Simulation summary

With r2SCAN on r2SCAN+rVV10 geometries, we obtain for a C atom (in C12H31AlN3; bonded to 3 H and C; 1.8 Å above the adsorbate-free surface's top heavy atom; one of 3 alike) of reacted Al(NEt2)3 (turned into C12H31AlN3 (with H from the slab, on O)) on α-cristobalite SiO2(101) with 4.9 single silanols per nm² (coverage 0.61 per nm²) (remark: other products may be lower) a C Bader charge (ground state) of -0.03 e, a Q_Bader of C (final state, incl. core-hole charge) of -1.13 e, an adsorbate's uptake of Bader electrons in response to core ionisation (overstates the charge transfer) of 0.05 and a full span of initial-state C 1s XPS shifts within the set of like atoms (highest − lowest) of 0.16 eV.
With LAK on r2SCAN geometries, we obtain for an In atom (bonded to 7 O; to 6 O without the defect; 3.94 Å from the defect) at an O vacancy (charge 0; the missing O was bonded to 3 In and 1 Ga; nearest metals Ga at 1.7 Å, In at 2.0 Å, In at 2.5 Å, In at 2.7 Å and In at 3.2 Å) in amorphous indium-gallium oxide (1:1 In:Ga) (remark: such values missed their lab check, which had only other elements; a learned potential made the glass; it may ionize in a larger cell) a quadrupole coupling constant C_Q of ¹¹⁵In of -206 MHz.
With HISS, we obtain for defect complex of an oxygen vacancy and an added fluorine atom near the a-HfO₂/a-InGa₃Zn₂O₈ heterointerface (5.8 Å into the amorphous HfO2 from interface 1) (remark: one site in one model; a lower structure may be missing; not checked against measurements) a dissociation energy for release of a free F atom, EF = E_VBM of a-InGa₃Zn₂O₈ of 1.86 eV, a detachment energy of fluorine as a free atom when the Fermi level lies at midgap of amorphous InGa₃Zn₂O₈ of 3.76 eV and an E_bind of F (isolated-atom reference, positive = stable against loss of the atom), EF at the amorphous InGa₃Zn₂O₈ CBM of 5.67 eV.
Calculations on IrF₄⁺ → IrF₃⁺ + F (gas phase) with ωB97M-V//ωB97X-D3(BJ) (remark: not checked against measurements; includes a large, rough spin-orbit shift; a ground state's spin is unsure) yield a dissociation energy at 0 K of 2.34 eV.
Calculations on H transfer from adsorbed CH₃CHCH₂ to the Mo/Si-terminated tetragonal MoSi₂(110) surface to give CH₃CHCH* and H* with harmonic transition-state theory on optB88-vdW//rev-vdW-DF2 (remark: the same calculation in rev-vdW-DF2 missed its lab check on barriers) yield a log10 of the rate constant of the forward reaction in s⁻¹ at 200 °C of 8.0, a log10 of the rate constant of the forward reaction in s⁻¹ at 300 °C of 8.9, a log10 of the rate constant of the forward reaction in s⁻¹ at 400 °C of 9.6, a base-10 logarithm of the per-site reverse rate constant in s⁻¹ at 300 °C and unit coverages of 8.4 and a log10 of the reaction probability per incident gas molecule at 300 °C of -0.1.
Calculations on Zn incorporated on the Ga sublattice neighboring H in an interstitial position in GaN (charge 0, atom: Zn with 1 H at 1.81 Å and 3 N at 1.94 Å, part of the defect) with r2SCAN ΔSCF (remark: such values missed their lab check, which had only other elements) yield a Zn 2p core-level shift with respect to Zn_Ga in the -1 charge state of 1.38 eV, an initial-state term of ΔEB(Zn 2p) (reference: Zn on the Ga site, defect charge -1) of 1.58 eV and a final-state relaxation contribution to the Zn 2p BE shift (reference: Zn on the Ga sublattice at charge -1) of -0.20 eV.
Calculations on a surface O atom (bonded to H and Al, and to Al of the adsorbate; level with the adsorbate-free surface's top heavy atom) beside intact adsorbed Al(NMe2)3 on amorphous Al2O3 with 7.2 OH per nm² (coverage 0.90 per nm²) with PBEsol ΔSCF on r2SCAN+rVV10 geometries (remark: its lab check passed, but had no case like this; one small patch, and a learned potential made the glass; the surface is metastable, as it has a lower form; at best metastable, as a reacted form is lower; a bond of the surface opens) yield an O 1s core-electron binding energy (CEBE) from the adsorbate-free substrate's vacuum level on a scale anchored to one measured line of 538.12 eV and an oxygen 1s core-electron binding energy shift (ΔCEBE) from the same level in the substrate of 2.08 eV.
With DFT (PBEsol), we obtain for the [1-10] step on the (110) surface of Cu in Fm-3m (unreconstructed, one layer high) (remark: not checked against measurements; not converged with the slab's thickness or the k-mesh; not resolved from the numerical error) a step-step interaction coefficient A (energy per unit length A/w², terrace width w) of 106 meV Å.